Within r2SCAN+rVV10, Yb in place of Ga at the 180° domain wall on (10-10) in wurtzite GaN (the zigzag inversion boundary IDB*, charge 0, one defect per 99 Å² of wall) is found to have a shortest bond length of Yb at its most favorable position at the domain wall of 2.13 angstrom, an Yb Bader charge at the energetically favoured wall site of 1.94 e, a shortest bond length of Yb in the energetically favoured domain of 2.14 angstrom and a net Bader charge of Yb in the lower-energy domain of 1.93 e.